[DFT-PBEsol] MnBi₂Te₄, ultrathin sheet, -0.8% biaxial strain in its plane: mean distance to the nearest neighbour = 2.944 Å, height between the outermost atoms = 10.85 Å, shortest distance from Te to its first shell of neighbours = 2.862 Å, longest distance from Te to its first shell of neighbours = 3.007 Å
[rev-vdW-DF2] Ge2SbGaTe5 [P3m1], +1.6% biaxial strain in the (0001) plane, other dimensions held: mean distance to the nearest neighbour = 2.950 Å, shortest distance from Sb to its first shell of neighbours = 3.020 Å, longest distance from Sb to its first shell of neighbours = 3.206 Å